Calculated properties

* B2 zirconium cobalt in Pm3̄m, #221: revPBE+D3 Zr spin magnetic moment ms 0.06 μ_B, Co spin magnetic moment ms 0.97 μ_B